## lanthanum gallium tin oxide (La₃Ga₅SnO₁₄) (P321, trigonal), vacant O site, 6g position, fractional coordinates 0.08, 0.23, 0.76, growth environment where the defect forms most readily
r2SCAN with HSE06 band edges results
remark: further charges may be stable; By its imaginary polar vibration the perfect crystal would distort at 0 K, and these numbers are for the undistorted form
midgap formation energy: 0.72 eV

## gallium aluminum nitride (GaAl₃N₄) (Cm, monoclinic), vacant Ga site, under the most favorable growth conditions for the defect
r2SCAN with HSE06 band edges results
midgap formation energy: 6.68 eV